Relaxed structures from a DFT study of Hf at the coincidence interface of Mo(110) with TiN(001)

They can include metastable forms and reference structures, such as a clean host or a free molecule. Learned potentials proposed many of the starting structures, and made any amorphous part.

A slab (HfMo69N40Ti40), relaxed in r2SCAN with the first 32 atoms held:
150
Lattice="8.1857 0 0 1.819 10.29 0 0 0 33.25" pbc="T T F"
N 4.089 0.005 12.863
N 6.086 2.062 12.922
N 3.911 8.238 12.922
N 8.182 0.005 13.041
Ti 6.168 0.064 13.035
Ti 4.034 2.011 12.991
Ti 6.02 4.098 13.034
Ti 3.977 6.202 13.034
Ti 5.963 8.289 12.991
Ti 3.829 10.236 13.035
N 2.019 2.01 13.082
Ti 8.172 2.113 13.133
N 4.009 4.092 13.115
N 8.086 4.113 13.121
Ti 1.993 4.152 13.093
Ti 8.005 6.148 13.093
N 1.911 6.187 13.121
N 5.988 6.208 13.115
Ti 1.825 8.187 13.133
N 7.979 8.29 13.082
Mo 4.084 3.924 15.32
Mo 5.913 6.376 15.32
Mo 2.296 1.404 15.428
Mo 7.701 8.896 15.428
Mo 7.676 1.217 15.636
Mo 5.024 1.285 15.592
Mo 6.889 3.854 15.612
Mo 3.108 6.446 15.612
Mo 4.973 9.015 15.592
Mo 2.321 9.083 15.636
Mo 1.295 3.851 15.683
Mo 8.702 6.449 15.683
N 2.042 0.005 6.499
N 6.136 0.005 6.499
N 4.043 2.067 6.506
N 8.138 2.067 6.51
N 1.952 4.123 6.532
N 6.045 4.124 6.524
N 3.952 6.176 6.524
N 8.045 6.177 6.533
N 1.859 8.233 6.51
N 5.954 8.233 6.506
Ti 4.089 0.005 6.67
Ti 8.182 0.005 6.69
Ti 1.997 2.068 6.703
Ti 6.091 2.07 6.686
Ti 3.998 4.124 6.713
Ti 8.091 4.125 6.715
Ti 1.906 6.175 6.714
Ti 5.999 6.176 6.713
Ti 3.906 8.231 6.686
Ti 8 8.232 6.703
Ti 2.038 0.005 8.714
N 4.089 0.005 8.677
Ti 6.14 0.005 8.714
N 8.182 0.005 8.717
N 1.997 2.065 8.736
Ti 4.042 2.066 8.723
N 6.092 2.065 8.701
Ti 8.14 2.064 8.723
Ti 1.952 4.121 8.746
Ti 6.045 4.125 8.74
N 8.092 4.122 8.747
N 1.906 6.178 8.747
Ti 3.953 6.175 8.739
Ti 8.045 6.179 8.746
Ti 1.857 8.236 8.722
N 3.905 8.235 8.701
Ti 5.956 8.234 8.723
N 8.001 8.235 8.736
N 3.998 4.122 8.752
N 6 6.178 8.752
Ti 4.089 0.005 10.831
Ti 6.102 2.06 10.844
Ti 3.895 8.241 10.843
N 2.038 0.005 10.872
N 6.14 0.005 10.872
Ti 8.182 0.005 10.862
Ti 1.989 2.057 10.881
N 4.042 2.064 10.872
N 8.141 2.062 10.905
N 1.95 4.12 10.932
Ti 3.994 4.117 10.909
N 6.047 4.125 10.904
Ti 8.098 4.114 10.887
Ti 1.899 6.187 10.887
N 3.951 6.176 10.904
Ti 6.003 6.183 10.91
N 8.047 6.18 10.932
N 1.856 8.238 10.905
N 5.956 8.236 10.872
Ti 8.008 8.243 10.881
Mo 4.086 0.005 17.676
Mo 3.178 2.606 17.723
Mo 5.878 2.583 17.713
Mo 4.998 5.153 17.712
Mo 4.112 7.721 17.709
Mo 6.819 7.7 17.73
Mo 1.367 0.049 17.78
Mo 0.457 2.554 17.789
Mo 2.297 5.147 17.771
Mo 7.693 5.161 17.764
Mo 9.537 7.753 17.787
Mo 8.63 10.256 17.775
Mo 2.284 1.29 19.971
Mo 4.995 1.297 19.968
Mo 7.707 1.299 19.987
Mo 1.357 3.867 19.968
Mo 4.09 3.866 19.969
Mo 6.813 3.87 19.969
Mo 3.181 6.444 19.972
Mo 5.889 6.448 19.97
Mo 8.64 6.443 19.987
Mo 2.284 9.01 19.986
Mo 5.001 9.011 19.984
Mo 7.704 9.017 19.978
Mo 1.345 0.014 22.207
Mo 4.071 0.005 22.223
Mo 6.811 0.003 22.202
Mo 3.17 2.582 22.195
Mo 5.881 2.575 22.194
Mo 8.634 2.578 22.205
Mo 2.281 5.168 22.205
Mo 5.002 5.169 22.198
Mo 7.721 5.153 22.188
Mo 4.095 7.749 22.244
Mo 6.829 7.728 22.205
Mo 9.549 7.733 22.208
Mo 2.289 1.276 24.449
Mo 5.003 1.28 24.446
Mo 7.699 1.32 24.406
Mo 1.363 3.87 24.427
Mo 4.076 3.871 24.421
Mo 6.812 3.89 24.418
Mo 3.185 6.445 24.45
Mo 5.888 6.449 24.441
Mo 8.659 6.443 24.41
Mo 4.993 9.004 24.43
Mo 7.692 9.012 24.41
Mo 2.256 9.043 24.492
Mo 1.293 0.123 26.499
Mo 0.466 2.49 26.543
Mo 3.227 2.618 26.519
Mo 5.883 2.748 26.535
Mo 2.249 5.083 26.505
Mo 5.004 5.153 26.52
Mo 7.705 5.174 26.579
Mo 7.056 7.544 26.607
Mo 9.472 7.697 26.562
Hf 6.685 0.053 26.771

A slab (HfMo69N40Ti40), relaxed in r2SCAN with the first 32 atoms held:
150
Lattice="8.1857 0 0 1.819 10.29 0 0 0 33.25" pbc="T T F"
N 4.089 0.005 12.863
N 6.086 2.062 12.922
N 3.911 8.238 12.922
N 8.182 0.005 13.041
Ti 6.168 0.064 13.035
Ti 4.034 2.011 12.991
Ti 6.02 4.098 13.034
Ti 3.977 6.202 13.034
Ti 5.963 8.289 12.991
Ti 3.829 10.236 13.035
N 2.019 2.01 13.082
Ti 8.172 2.113 13.133
N 4.009 4.092 13.115
N 8.086 4.113 13.121
Ti 1.993 4.152 13.093
Ti 8.005 6.148 13.093
N 1.911 6.187 13.121
N 5.988 6.208 13.115
Ti 1.825 8.187 13.133
N 7.979 8.29 13.082
Mo 4.084 3.924 15.32
Mo 5.913 6.376 15.32
Mo 2.296 1.404 15.428
Mo 7.701 8.896 15.428
Mo 7.676 1.217 15.636
Mo 5.024 1.285 15.592
Mo 6.889 3.854 15.612
Mo 3.108 6.446 15.612
Mo 4.973 9.015 15.592
Mo 2.321 9.083 15.636
Mo 1.295 3.851 15.683
Mo 8.702 6.449 15.683
N 2.042 0.005 6.499
N 6.136 0.005 6.499
N 4.043 2.067 6.505
N 8.138 2.067 6.509
N 1.952 4.123 6.532
N 6.045 4.124 6.524
N 3.952 6.176 6.524
N 8.045 6.177 6.532
N 1.859 8.233 6.509
N 5.954 8.233 6.505
Ti 4.089 0.005 6.669
Ti 8.182 0.005 6.69
Ti 1.997 2.068 6.703
Ti 6.091 2.07 6.685
Ti 3.998 4.125 6.712
Ti 8.091 4.125 6.714
Ti 1.906 6.175 6.714
Ti 5.999 6.176 6.712
Ti 3.906 8.231 6.685
Ti 8 8.232 6.703
Ti 2.038 0.005 8.713
N 4.089 0.005 8.677
Ti 6.14 0.005 8.713
N 8.182 0.005 8.716
N 1.997 2.065 8.735
Ti 4.042 2.066 8.722
N 6.092 2.065 8.701
Ti 8.14 2.064 8.722
Ti 1.952 4.121 8.746
Ti 6.044 4.125 8.739
N 8.092 4.122 8.747
N 1.906 6.178 8.747
Ti 3.953 6.175 8.739
Ti 8.045 6.179 8.746
Ti 1.857 8.236 8.722
N 3.905 8.235 8.701
Ti 5.955 8.234 8.722
N 8.001 8.235 8.735
N 3.998 4.122 8.752
N 6 6.178 8.752
Ti 4.089 0.005 10.83
Ti 6.102 2.06 10.843
Ti 3.895 8.24 10.843
N 2.038 0.005 10.872
N 6.14 0.005 10.872
Ti 8.182 0.005 10.861
Ti 1.989 2.057 10.879
N 4.042 2.064 10.872
N 8.141 2.062 10.905
N 1.951 4.12 10.932
Ti 3.995 4.117 10.909
N 6.047 4.125 10.903
Ti 8.098 4.114 10.885
Ti 1.9 6.187 10.885
N 3.951 6.176 10.903
Ti 6.003 6.183 10.909
N 8.047 6.18 10.932
N 1.856 8.238 10.904
N 5.956 8.236 10.872
Ti 8.008 8.243 10.879
Mo 4.09 0.005 17.677
Mo 3.174 2.6 17.725
Mo 5.878 2.581 17.711
Mo 4.997 5.15 17.713
Mo 4.119 7.721 17.711
Mo 6.819 7.701 17.727
Mo 1.365 0.044 17.779
Mo 0.458 2.553 17.787
Mo 2.302 5.145 17.769
Mo 7.692 5.157 17.768
Mo 9.536 7.749 17.789
Mo 8.63 10.256 17.777
Mo 2.292 1.284 19.974
Mo 4.992 1.295 19.974
Mo 7.704 1.291 19.987
Mo 1.351 3.859 19.979
Mo 4.101 3.861 19.973
Mo 6.816 3.866 19.977
Mo 3.175 6.436 19.974
Mo 5.894 6.44 19.972
Mo 8.636 6.444 19.979
Mo 2.289 9.011 19.983
Mo 5.001 9.007 19.977
Mo 7.704 9.017 19.977
Mo 1.355 0.012 22.204
Mo 4.096 0.012 22.24
Mo 6.828 0.007 22.205
Mo 0.46 2.58 22.2
Mo 3.167 2.584 22.204
Mo 5.889 2.562 22.213
Mo 7.709 5.142 22.195
Mo 2.265 5.164 22.182
Mo 4.992 5.152 22.19
Mo 4.114 7.74 22.214
Mo 6.814 7.72 22.205
Mo 9.532 7.721 22.203
Mo 2.281 1.276 24.435
Mo 7.7 1.316 24.435
Mo 1.313 3.897 24.443
Mo 4.077 3.85 24.388
Mo 6.809 3.878 24.389
Mo 3.168 6.433 24.373
Mo 8.648 6.458 24.43
Mo 2.31 8.993 24.428
Mo 7.721 9.04 24.433
Mo 4.987 1.3 24.465
Mo 5.903 6.429 24.484
Mo 4.995 8.987 24.473
Mo 0.467 2.572 26.514
Mo 3.084 2.593 26.47
Mo 2.418 5.141 26.545
Mo 1.398 7.698 26.513
Mo 6.881 7.956 26.472
Mo 1.208 0.079 26.573
Mo 8.888 10.207 26.608
Mo 5.361 4.046 26.667
Mo 4.59 6.428 26.731
Hf 7.683 5.313 26.857

A slab (HfMo69N40Ti40), relaxed in r2SCAN with the first 32 atoms held:
150
Lattice="8.1857 0 0 1.819 10.29 0 0 0 33.25" pbc="T T F"
N 4.089 0.005 12.863
N 6.086 2.062 12.922
N 3.911 8.238 12.922
N 8.182 0.005 13.041
Ti 6.168 0.064 13.035
Ti 4.034 2.011 12.991
Ti 6.02 4.098 13.034
Ti 3.977 6.202 13.034
Ti 5.963 8.289 12.991
Ti 3.829 10.236 13.035
N 2.019 2.01 13.082
Ti 8.172 2.113 13.133
N 4.009 4.092 13.115
N 8.086 4.113 13.121
Ti 1.993 4.152 13.093
Ti 8.005 6.148 13.093
N 1.911 6.187 13.121
N 5.988 6.208 13.115
Ti 1.825 8.187 13.133
N 7.979 8.29 13.082
Mo 4.084 3.924 15.32
Mo 5.913 6.376 15.32
Mo 2.296 1.404 15.428
Mo 7.701 8.896 15.428
Mo 7.676 1.217 15.636
Mo 5.024 1.285 15.592
Mo 6.889 3.854 15.612
Mo 3.108 6.446 15.612
Mo 4.973 9.015 15.592
Mo 2.321 9.083 15.636
Mo 1.295 3.851 15.683
Mo 8.702 6.449 15.683
Hf 1.826 8.216 4.577
N 2.046 0.017 6.515
N 6.121 0.026 6.53
N 4.043 2.068 6.514
N 8.134 2.083 6.503
N 1.955 4.107 6.524
N 6.046 4.124 6.532
N 8.041 6.166 6.55
N 5.952 8.233 6.488
Ti 8.169 0.087 6.612
Ti 1.92 6.095 6.632
N 3.967 6.156 6.558
N 1.859 8.233 6.554
Ti 3.979 8.221 6.615
Ti 7.923 8.243 6.62
Ti 4.083 0.025 6.674
Ti 2.009 2.071 6.704
Ti 6.078 2.078 6.693
Ti 4.01 4.117 6.719
Ti 8.08 4.123 6.715
Ti 6.004 6.158 6.716
Ti 1.858 8.238 8.609
N 4.088 0.007 8.679
N 8.18 0.003 8.709
N 1.997 2.063 8.737
Ti 4.037 2.064 8.735
N 6.09 2.064 8.706
Ti 8.144 2.058 8.719
Ti 1.948 4.127 8.742
N 8.091 4.124 8.749
N 1.906 6.183 8.742
Ti 3.94 6.184 8.748
Ti 8.061 6.191 8.742
N 3.905 8.235 8.697
Ti 5.957 8.235 8.712
N 8.003 8.236 8.731
Ti 3.843 10.284 8.712
Ti 7.969 10.287 8.723
N 4 4.123 8.755
Ti 6.05 4.125 8.753
N 6.001 6.178 8.752
Ti 6.102 2.057 10.842
Ti 5.908 10.289 10.828
N 2.037 0.004 10.871
N 6.14 0.004 10.874
Ti 1.988 2.054 10.875
N 4.042 2.063 10.875
N 8.141 2.058 10.9
N 1.95 4.123 10.926
Ti 3.993 4.119 10.907
N 6.046 4.125 10.906
Ti 8.099 4.117 10.884
Ti 1.897 6.192 10.906
N 3.95 6.177 10.907
Ti 6.004 6.189 10.899
N 8.047 6.181 10.934
N 1.855 8.238 10.892
Ti 3.89 8.242 10.854
N 5.956 8.236 10.863
Ti 8.013 8.241 10.904
Ti 10.001 10.288 10.882
Mo 4.093 0.002 17.672
Mo 3.178 2.6 17.73
Mo 5.883 2.581 17.716
Mo 4.998 5.151 17.71
Mo 4.119 7.718 17.715
Mo 6.822 7.696 17.733
Mo 1.37 0.043 17.777
Mo 0.462 2.552 17.787
Mo 2.304 5.142 17.77
Mo 7.699 5.159 17.769
Mo 9.541 7.749 17.788
Mo 8.634 10.253 17.779
Mo 2.297 1.286 19.965
Mo 5.002 1.29 19.971
Mo 7.721 1.286 19.987
Mo 1.355 3.859 19.98
Mo 4.099 3.866 19.975
Mo 6.816 3.863 19.957
Mo 3.179 6.436 19.973
Mo 5.902 6.438 19.968
Mo 8.645 6.435 19.991
Mo 2.29 9.005 19.991
Mo 5.002 9.009 19.985
Mo 7.713 9.011 19.971
Mo 6.814 0.002 22.205
Mo 0.463 2.583 22.186
Mo 3.175 2.566 22.19
Mo 5.898 2.562 22.189
Mo 5.003 5.141 22.182
Mo 2.288 5.172 22.213
Mo 7.735 5.154 22.197
Mo 1.366 7.73 22.224
Mo 4.1 7.728 22.218
Mo 6.83 7.724 22.205
Mo 3.173 10.283 22.223
Mo 5.902 10.288 22.232
Mo 7.708 1.3 24.41
Mo 1.382 3.864 24.435
Mo 4.102 3.855 24.419
Mo 6.834 3.871 24.436
Mo 5.881 6.444 24.395
Mo 2.296 8.991 24.442
Mo 2.274 1.274 24.463
Mo 4.983 1.29 24.461
Mo 3.161 6.455 24.451
Mo 8.642 6.456 24.479
Mo 5.012 8.987 24.473
Mo 7.739 8.997 24.452
Mo 6.668 7.65 26.351
Mo 1.201 0.149 26.52
Mo 6.91 0.079 26.452
Mo 5.929 2.628 26.52
Mo 2.318 5.025 26.518
Mo 5.004 5.093 26.499
Mo 7.687 5.172 26.499
Mo 0.504 2.579 26.568
Mo 3.157 2.643 26.553
